With r²SCAN+rVV10 with spin–orbit coupling, we obtain for germanium atom replacing sulfur in a free-standing 1T-SnS<sub>2</sub> monolayer (remark: the same atoms are lower as another defect; one charge is never the lowest in HSE06 (negative U); such values missed their lab check) a trap level E<sub>t</sub> − E<sub>v</sub> (2+/1+) of 0.72 eV, a trap depth E<sub>c</sub> − E<sub>t</sub> (2+/1+) of 1.23 eV and a position of the +2/+1 defect transition level relative to E<sub>vac</sub> of -6.39 eV.

Calculations on the gas-phase DEA reaction TiH<sub>2</sub>F + e⁻ → TiHF⁻ + H with ωB97M-V//ωB97X-D3(BJ) (remark: not checked against measurements; an electronic state is unsure; a ground state's spin is unsure; spin-contaminated) yield a thermochemical threshold at 0 K of 2.00 eV.